PBEsol predicts that K3AuO (Pm-3m) has a lowest Γ-point phonon frequency excluding acoustic modes (imaginary reported as negative) of 45.57 cm⁻¹.
PBEsol gives intermetallic WRuCuAl5 (P4/mmm) a lowest Γ-point phonon frequency excluding acoustic modes (imaginary reported as negative) of 110.7 cm⁻¹.
MACE-MPA-0 (machine-learned potential) gives intermetallic Ta2RuAl5 (P4/mmm) a lowest Γ-point phonon frequency excluding acoustic modes (imaginary reported as negative) of -28.56 cm⁻¹.
PET-OMAD-S+D3(BJ) (machine-learned potential) predicts that InAlO3 (indium aluminum oxide) (R3m) has a lowest Γ-point phonon frequency excluding acoustic modes (imaginary reported as negative) of 183.4 cm⁻¹, a Tr(κL)/3 at 300 K of 30.23 W/(m K), a κph(300 K) perpendicular to the c axis of 32.40 W/(m K), a lattice thermal conductivity in the c direction at 300 K of 25.90 W/(m K) and an orientation-averaged phonon thermal conductivity at 300 K for isotopically pure material of 30.29 W/(m K).